First-principles data

compound & case & theory & remark & result \\
\hline
Ru substituting for Si at the tetragonal MoSi2(110)/Ta-terminated WC-type TaN(0001) coincidence interface & one impurity atom per 0.71 nm², near-coincidence match of 4:9 surface cells, in-plane rotation 0.1°, misfit accommodated by straining TaN 2.8% and 2.5% & DFT (PBEsol) & the same calculation in r2SCAN missed its lab check; an idealized interface, with no sites tried inside the TaN; the conductor would break within itself first & Δ(2γ_int) per solute atom in the Rice-Wang model, solute on the TaN fracture surface (negative = embrittling) 0.77 eV \\
substitutional Al on a Si site at the tetragonal MoSi2(110)/bilayer-graphene coincidence interface & 1 solute atom/0.71 nm², supercell matching 4:13 surface cells, rotation θ = 13.9°, ε(graphene) = 2.1%, 1.8% & r2SCAN+rVV10 & the same calculation in r2SCAN missed its lab check; an idealized interface, with no sites tried inside the graphene & Δ(2γ_int) per solute atom in the Rice-Wang model, solute on the MoSi2 fracture surface (negative = embrittling) 0.01 eV; solute-induced change in the work of separation per unit area, with the solute left on the MoSi2 fracture surface 0.00 J/m^2 \\
Ru_Co substitutional defect at the coincidence-site interface of B20-type CoSi(001) and Ti-terminated TiN(111) & one impurity atom per 1.15 nm², near-coincidence match of 6:15 surface cells, in-plane rotation 0°, misfit accommodated by straining TiN 1.5% and -2.4% & DFT (r2SCAN) & this method missed its lab check; an idealized interface, with no sites tried inside the TiN; r2SCAN probably overstates its magnetism; the host has moments that may be an artifact; the interface was relaxed in a higher electronic state; the conductor would break within itself first & Δ(2γ_int) per solute atom in the Rice-Wang model, solute on the TiN fracture surface (negative = embrittling) 2.28 eV; solute-induced change in the work of separation per unit area, with the solute left on the TiN fracture surface 0.32 J/m^2 \\
F_i at the CoSi2(111)/Ru(0001) CSL interface (Si-terminated CoSi2) & 1 solute per 0.86 nm², 7:13 surface unit cell match, twist angle 5.2°, Ru strain 2% and 2% & DFT (PBEsol) & the same calculation in r2SCAN missed its lab check; an idealized interface, with no sites tried inside the Ru; the conductor would break within itself first & change in Griffith work of interfacial separation per solute atom (Rice-Wang, negative if embrittling), solute on the ruthenium fracture surface -2.14 eV \\
Cu substituting for Si at the (103)[010] symmetric tilt grain boundary in C11b WSi2 & one solute atom per 1.00 nm² & DFT (PBEsol) & not checked against measurements & Rice-Wang change in work of separation per solute atom, solute left in its as-cleaved position (negative if embrittling) 0.94 eV \\
Rh at the Cu/β-Si3N4 coincidence phase boundary, (111) plane of Cu against (0001) plane of β-Si3N4 & one impurity atom per 0.50 nm², near-coincidence match of 9:1 surface cells, in-plane rotation 0°, misfit accommodated by straining Si3N4 -0.3% and -0.3% & RPBE & the same calculation in r2SCAN missed its lab check; an idealized interface, with no sites tried inside the Si3N4; the conductor would break within itself first; the fracture surfaces are metastable & change in Griffith work of interfacial separation per solute atom (Rice-Wang, negative if embrittling), solute on the copper fracture surface 0.34 eV \\
Sn at the [1-10] Σ11 (113) symmetric tilt grain boundary in bcc Mo & solute concentration at the boundary of 1 atom/0.99 nm² & DFT (PBEsol) & only its sign in r2SCAN was checked against measurements & Rice-Wang change in work of separation per solute atom, solute left in its as-cleaved position (negative if embrittling) -1.12 eV \\
substitutional Cu on Al sites at the RuAl(110)/TaN(0001) interface (WC-type TaN, Ta-terminated) & one impurity atom per 1.51 nm², near-coincidence match of 6:10 surface cells, in-plane rotation 24.7°, misfit accommodated by straining TaN 1.6% and -0.5% & DFT (r2SCAN) & this method missed its lab check; an idealized interface, with no sites tried inside the TaN; the host has moments that may be an artifact; its electronic state is unsure; may not be fully relaxed; the conductor would break within itself first & Δ(2γ_int) per solute atom in the Rice-Wang model, solute on the TaN fracture surface (negative = embrittling) 1.27 eV; solute-induced change in the work of separation per unit area, with the solute left on the TaN fracture surface 0.13 J/m^2 \\
sulfur at the coincidence-lattice interface between Mo(110) and the N-terminated (000-1) face of wurtzite-structure AlN & one impurity atom per 0.84 nm², near-coincidence match of 6:5 surface cells, in-plane rotation 19.5°, misfit accommodated by straining AlN 1.4% and -0.6% & RPBE & the same calculation in r2SCAN missed its lab check; an idealized interface, with no sites tried inside the AlN & change in Griffith work of interfacial separation per solute atom (Rice-Wang, negative if embrittling), solute on the molybdenum fracture surface -2.05 eV \\
Al at the coincidence boundary between W (001) and TiN (001) & one impurity atom per 0.80 nm², near-coincidence match of 8:9 surface cells, in-plane rotation 45°, misfit accommodated by straining TiN -0.2% and -0.2% & RPBE & the same calculation in r2SCAN missed its lab check; an idealized interface, with no sites tried inside the TiN & Δ(2γ_int) per solute atom in the Rice-Wang model, solute on the TiN fracture surface (negative = embrittling) 2.14 eV \\
Mn at the coincidence interface of Cu(111) with Ta-terminated rock-salt TaN(111) & one solute atom per 0.72 nm², matched at 13:9 surface cells, rotated by 13.9°, TaN strained by -2.3% and -2.3% & RPBE & the same calculation in r2SCAN missed its lab check; an idealized interface, with no sites tried inside the TaN; the partner has distorted; the conductor would break within itself first & Δ(2γ_int) per solute atom in the Rice-Wang model, solute on the TaN fracture surface (negative = embrittling) 0.20 eV \\
Mg at the Ru(0001)/TiN(111) coincidence interface with N-terminated TiN & one impurity atom per 1.01 nm², near-coincidence match of 16:13 surface cells, in-plane rotation 13.9°, misfit accommodated by straining TiN 0.3% and 0.3% & DFT (r2SCAN) & this method missed its lab check; an idealized interface, with no sites tried inside the TiN & Δ(2γ_int) per solute atom in the Rice-Wang model, solute on the TiN fracture surface (negative = embrittling) -1.18 eV; solute-induced change in the work of separation per unit area, with the solute left on the TiN fracture surface -0.19 J/m^2 \\
Re at the Σ11 (113)[1-10] symmetric tilt grain boundary of fcc Cu & solute concentration at the boundary of 1 atom/0.85 nm² & RPBE & only its sign in r2SCAN was checked against measurements & Rice-Wang change in work of separation per solute atom, solute left in its as-cleaved position (negative if embrittling) 1.31 eV \\
Mg substituting for Ni at the Σ9 (221)[1-10] symmetric tilt grain boundary in CsCl-type NiAl & one solute atom per 0.74 nm² & DFT (r2SCAN) & not checked against measurements; the cut leaves faces that lie above the crystal's plain ones & solute-induced change in the work of separation per solute atom in the Rice-Wang model, lowest-energy site on either fracture surface (negative = embrittling) -1.94 eV; W_sep(segregated) − W_sep(clean), solute at the lowest-energy site on either fracture surface -0.42 J/m^2; E_seg^FS (substitutional in bulk NiAl → lowest-energy site on either fracture surface, negative = bound) -2.57 eV \\
P substituting for W at the coincidence interface of tetragonal WSi2(110) with N-terminated TiN(111) & one solute atom per 0.71 nm², matched at 4:9 surface cells, rotated by 0.2°, TiN strained by 1.2% and 0.4% & DFT (r2SCAN) & this method missed its lab check; an idealized interface, with no sites tried inside the TiN; may depend strongly on the coverage; the fracture surfaces are metastable & Δ(2γ_int) per solute atom in the Rice-Wang model, solute on the WSi2 fracture surface (negative = embrittling) -3.44 eV; solute-induced change in the work of separation per unit area, with the solute left on the WSi2 fracture surface -0.78 J/m^2 \\
interstitial F at the (10-12) twin boundary in WC-type TaN & one solute atom per 0.69 nm² & DFT (r2SCAN) & not checked against measurements & solute-induced change in the work of separation per solute atom in the Rice-Wang model, lowest-energy site on either fracture surface (negative = embrittling) -3.22 eV; W_sep(segregated) − W_sep(clean), solute at the lowest-energy site on either fracture surface -0.75 J/m^2; energy to transfer the solute from an interstitial site in bulk TaN to its most stable site on either fracture surface -6.61 eV \\
Ru substituting for Si at the coincidence interface of C54 TiSi2(001) with bcc Ta(110) & one solute atom every 1.18 nm², tantalum strained 1.6% and 0.2% to fit a 6:15 ratio of surface cells at 10.7° rotation, in the setting with a shortest and c longest & DFT (PBEsol) & the same calculation in r2SCAN missed its lab check; an idealized interface, with no sites tried inside the Ta; the conductor would break within itself first & Δ(2γ_int) per solute atom in the Rice-Wang model, solute on the TiSi2 fracture surface (negative = embrittling) 0.26 eV \\
Ta substituting for Si at the coincidence interface of Si-terminated CoSi2(111) with Ta-terminated WC-type TaN(0001) & one impurity atom per 0.86 nm², near-coincidence match of 7:12 surface cells, in-plane rotation 10.9°, misfit accommodated by straining TaN -2.2% and -2.2% & DFT (r2SCAN) & this method missed its lab check; an idealized interface, with no sites tried inside the TaN; the conductor would break within itself first & Δ(2γ_int) per solute atom in the Rice-Wang model, solute on the TaN fracture surface (negative = embrittling) 3.42 eV; solute-induced change in the work of separation per unit area, with the solute left on the TaN fracture surface 0.64 J/m^2 \\
Mn substituting for Sc at the coincidence interface of Al3Sc(111) with Ti(0001) & one solute atom per 0.87 nm², matched at 1:4 surface cells, rotated by 0°, Ti strained by -1.6% and -1.6% & DFT (PBEsol) & the same calculation in r2SCAN missed its lab check; an idealized interface, with no sites tried inside the Ti; the conductor would break within itself first & Δ(2γ_int) per solute atom in the Rice-Wang model, solute on the Al3Sc fracture surface (negative = embrittling) 0.28 eV \\
P segregated to the coincidence interface between Cu(111) and Ti(0001) & 1 solute per 0.66 nm², 4:3 surface unit cell match, twist angle 30°, Ti strain -0.6% and -0.6% & DFT (r2SCAN) & this method missed its lab check; an idealized interface, with no sites tried inside the Ti; the conductor would break within itself first & change in Griffith work of interfacial separation per solute atom (Rice-Wang, negative if embrittling), solute on the copper fracture surface -0.28 eV; solute-induced change in work of separation, with the solute on the Cu side after fracture -0.07 J/m^2 \\
Cu replacing Si at the CoSi2(111)/w-AlN(000-1) coincidence interface (Si-terminated CoSi2, N-terminated AlN) & one impurity atom per 1.10 nm², near-coincidence match of 9:13 surface cells, in-plane rotation 13.9°, misfit accommodated by straining AlN 0.7% and 0.7% & DFT (r2SCAN) & this method missed its lab check; an idealized interface, with no sites tried inside the AlN; the conductor would break within itself first; includes a transfer of charge that parted faces wouldn't have & Δ(2γ_int) per solute atom in the Rice-Wang model, solute on the AlN fracture surface (negative = embrittling) 0.83 eV; solute-induced change in the work of separation per unit area, with the solute left on the AlN fracture surface 0.12 J/m^2 \\
Se at the coincidence interface of Cu(111) with bcc Ta(110) & one solute atom per 0.78 nm², matched at 14:10 surface cells, rotated by 10.2°, Ta strained by 3.1% and -2.7% & DFT (PBEsol) & the same calculation in r2SCAN missed its lab check; an idealized interface, with no sites tried inside the Ta; the conductor would break within itself first & change in Griffith work of interfacial separation per solute atom (Rice-Wang, negative if embrittling), solute on the tantalum fracture surface -3.17 eV \\
Mn segregated to the Ir(111)/Ru(0001) coherent interface & 1 solute per 0.77 nm², 1:1 surface unit cell match, twist angle 0°, Ru strain 0.5% and 0.5% & DFT (PBEsol) & the same calculation in r2SCAN missed its lab check; an idealized interface, with no sites tried inside the Ru; the conductor would break within itself first & change in Griffith work of interfacial separation per solute atom (Rice-Wang, negative if embrittling), solute on the iridium fracture surface -0.29 eV \\
interstitial F at the coincidence interface of RuAl(110) with Ti-terminated TiN(111) & one impurity atom per 1.64 nm², near-coincidence match of 13:21 surface cells, in-plane rotation 11.3°, misfit accommodated by straining TiN 1.7% and -1.2% & RPBE & the same calculation in r2SCAN missed its lab check; an idealized interface, with no sites tried inside the TiN; the conductor would break within itself first & Δ(2γ_int) per solute atom in the Rice-Wang model, solute on the RuAl fracture surface (negative = embrittling) -1.48 eV \\